With PBEsol on r²SCAN geometries, we obtain for a substitutional copper impurity at the zirconium site (CuZr) in orthorhombic Si2Zr (space group Cmcm, #63) (remark: not checked against measurements) a defect formation energy of dissolved Cu, chemical potentials fixed by bulk Cu and bulk Zr of 3.72 eV.